Computed values

Within DFT (PBEsol), the band of the symmetric C-H stretch of CH3 bonded to Si (3 modes per cell) at the reacting site after the step O-H* + SiMe3(NMe2) → O-SiMe3* + HNMe2 on (0001)-oriented β-Si3N4 with 6.0 OH and 6.0 NH surface species per nm² (computational cell 1.5 nm² in area) (remark: not checked against measurements; the product may have lower forms; rough, from few k-points) is found to have a sum of the two in-plane components of the infrared intensity per cell of 4.9 km/mol.